Within HSE06 ΔSCF on r2SCAN+rVV10 geometries, a Cl atom (in Cl3Hf; bonded to Hf; accepting an H bond from O; one of 3 alike) of the adsorbed product of the step O-H* + HfCl4 → O-HfCl3* + HCl on hydroxyl-covered MgO(111) bearing 13.1 bridge-bonded OH per nm² (adsorption density 1.09 nm⁻²) (remark: its lab check passed, but had no case like this; the product may have lower forms) is found to have a core-level Cl 2p3/2 binding energy (from the vacuum level of the adsorbate-free surface, calibrated to one measured line) of 201.29 eV.
The etch step *In + *PH + HF(g) + HF(g) → *In-F + *PH-H + HF(g) (HF splitting its H-F bond over In and PH, with a second HF as the proton's relay) on InP(100)-(2×2), ending in P dimers with one H each (surface area of 1.39 nm² per cell) was studied in r2SCAN+rVV10, where its zero-point correction to the activation barrier (from the adsorbed state) equals -0.08 eV, its zero-point correction to the transition-state energy (relative to the separated reactants) equals 0.04 eV, its zero-point correction to the co-adsorption energy of both molecules before reaction equals 0.12 eV and its zero-point correction to the reaction energy (from the separated reactants to the separated products) equals 0.01 eV.